Calculations on HfPtZn2 (space group Fm-3m) with HISS yield a density of states N(E) averaged over approximately EF ± 0.2 eV of 0.246 states/eV per atom and an average Fermi velocity of 5.493 10⁵ m/s. Calculations on Tl2MgSiTe4 (space group I-42m) (-1.5% uniaxial strain along [100]) with DFT-r2SCAN yield a V/N of 32.2 Å^3/atom. With DFT-HSE06, we obtain for HfTi3Zr4N2 (space group Fmmm) a density of states N(E) averaged over approximately EF ± 0.2 eV of 0.696 states/eV per atom. With DFT-HSE06, we obtain for Sc3MgGa2 (space group P4/mmm) a K0 of 70 GPa. With vdW-DF-cx, we obtain for IrAgCs2Cl6 (space group Fm-3m) a heat of formation of -1.52 eV per atom. Calculations on YInTe2 (space group R3m) with DFT-PBEsol yield a lowest ω_opt(Γ) (< 0 if imaginary) of 55.20 cm⁻¹. With DFT-r2SCAN, we obtain for ordered RbTa0.5Nb0.5O3 (space group Amm2) (remark: doubtful) a harmonic average of the effective mass of holes over crystal directions of 1.487 m_e. Calculations on PdHf2N (space group P63/mmc) with mBEEF yield a density of states N(E) averaged over approximately EF ± 0.2 eV of 0.615 states/eV per atom.